Computed values

## Pd$_{5}$B (Cm)
r2SCAN meta-GGA results
reflectivity (450 nm): 58 %
reflectivity (550 nm): 62 %
reflectivity (633 nm): 65 %
reflectivity (650 nm): 66 %

## La$_{4}$NiZn$_{3}$ (P4/mmm)
r2SCAN meta-GGA results
⟨q$_{Bader}$⟩(La): 1.14 e
⟨q$_{Bader}$⟩(Ni): -1.32 e
⟨q$_{Bader}$⟩(Zn): -1.08 e

## Rb$_{2}$TlSb (P2$_{1}$/m)
HSE06 hybrid DFT results
computed band gap: 0.9 eV

## LaCrN$_{2}$ (Cmce)
r2SCAN meta-GGA results
lanthanum 5d density of states at the Fermi energy per eV per lanthanum atom: 0.25
lanthanum 4f density of states at the Fermi energy per eV per lanthanum atom: 0.082
chromium 3d density of states at the Fermi energy per eV per chromium atom: 0.81
nitrogen 2p density of states at the Fermi energy per eV per nitrogen atom: 0.15

## PtAlRhO$_{6}$ (P-31c)
r2SCAN meta-GGA results
E$_{form}$: -1.4 eV/atom

## Mg$_{5}$Ga$_{6}$ (Cmmm)
r2SCAN meta-GGA results
volume per atom: 20 Å³/atom

## YNbAl (P4/nmm)
r2SCAN meta-GGA results
optical dielectric constant (real part, 633 nm): 0.35
dielectric loss factor ε″ at 633 nm wavelength: 17

## Pd(NH$_{3}$)$_{2}$(NO$_{2}$)$_{2}$ (P-1)
HSE06 hybrid DFT results
computed band gap: 3.8 eV

## Tl$_{2}$PaI$_{4}$Br$_{2}$ (C2/m)
r2SCAN+rVV10 results
⟨q$_{Bader}$⟩(Tl): 0.69 e
⟨q$_{Bader}$⟩(Pa): 2.16 e
⟨q$_{Bader}$⟩(I): -0.57 e
⟨q$_{Bader}$⟩(Br): -0.64 e

## MgCoRuO$_{6}$ (P-31c)
r2SCAN+U results
⟨q$_{Bader}$⟩(Mg): 1.78 e
⟨q$_{Bader}$⟩(Co): 1.57 e
⟨q$_{Bader}$⟩(Ru): 2.33 e
⟨q$_{Bader}$⟩(O): -0.95 e

## La$_{3}$MgAg (Cmcm)
r2SCAN meta-GGA results
first-neighbor distance r(La–Mg): 3.32 Å
first-neighbor distance r(La–Ag): 3.34 Å

## La$_{2}$In (P-6m2)
r2SCAN meta-GGA results
lanthanum 5d density of states at the Fermi energy per eV per lanthanum atom: 0.71
lanthanum 4f density of states at the Fermi energy per eV per lanthanum atom: 0.091
indium 5s density of states at the Fermi energy per eV per indium atom: 0.016
indium 5p density of states at the Fermi energy per eV per indium atom: 0.52

## MnCoRuGe (F-43m)
r2SCAN meta-GGA results
maximum spin moment within an atomic sphere: 3.45 μB

## CsCdScO$_{3}$ (Cmcm)
r2SCAN meta-GGA results
E$_{form}$: -2.4 eV/atom

## Sc$_{2}$CF$_{2}$ (R-3m)
r2SCAN+rVV10 results
shear modulus G: 40.8 GPa
Young's modulus (Y): 101 GPa
Poisson's ratio ν: 0.24
mass per unit volume: 3.58 g/cm3
inverse volume compressibility: 42.7 GPa
elastic anisotropy (universal index): 8.4

## Pt$_{6}$SnTe$_{2}$ (I4mm)
HSE06 hybrid DFT results
computed band gap: 0.0 eV